First-principles data

1. Zn<sub>3</sub>Al<sub>2</sub>Te<sub>6</sub> [R3, no. 146]: r2SCAN+rVV10 net moment 0.0 μB per atom
2. Ti<sub>3</sub>Cu<sub>4</sub>Ga<sub>4</sub> [Immm, no. 71]: DFT-r2SCAN net moment 0.0 μB per atom
3. PbSbO2I [I4mm]: HSE06+D3 net moment 0.0 μB per atom
4. Nd<sub>3</sub>Ag<sub>4</sub>Sn<sub>4</sub> [Immm, no. 71]: DFT-r2SCAN (remark: 4f moments left out) net moment 0.0 μB per atom
5. Sr<sub>2</sub>RhGa [R3m, no. 160]: optB86b-vdW net moment 0.0 μB per atom
6. YFe<sub>5</sub>B<sub>2</sub> [Immm, no. 71]: DFT-r2SCAN net moment 1.3 μB per atom
7. CsSb<sub>2</sub>S<sub>4</sub> [P-1, no. 2]: DFT-r2SCAN net moment 0.0 μB per atom
8. Na<sub>2</sub>Er<sub>2</sub>B<sub>2</sub>SeO<sub>10</sub> [P2<sub>1</sub>/c, no. 14]: DFT-r2SCAN (remark: 4f moments left out) net moment 0.0 μB per atom
9. NaLuS<sub>2</sub> [R-3m, no. 166]: DFT-HSE06 net moment 0.0 μB per atom
10. Ca<sub>2</sub>LaTaO<sub>6</sub> [Pc, no. 7]: r2SCANh net moment 0.0 μB per atom
11. Y<sub>3</sub>Ni<sub>4</sub>Ga<sub>4</sub> [I-43m, no. 217]: DFT-r2SCAN net moment 0.1 μB per atom
12. Sr<sub>2</sub>GaIrO<sub>6</sub> [C2/m, no. 12]: DFT-r2SCAN (remark: the magnetic order is undecided) net moment 0.0 μB per atom